Computed values

Calculations on chalcopyrite lithium selenoindate with r²SCAN+rVV10 yield a cell volume per atom of 25.9 Å³ per atom.

Calculations on the (110) surface of Ca2PtN2 in I4/mmm with DFT-r2SCAN yield a work function Φ of 3.28 eV.

With r²SCAN+rVV10, we obtain for LiGe2Te3 in C2/m an enthalpy of formation of -0.30 eV/atom.

With RPBE, we obtain for the (110) surface of B2 RuGa a RPBE E_ads(H2O, molecular) of -0.14 eV.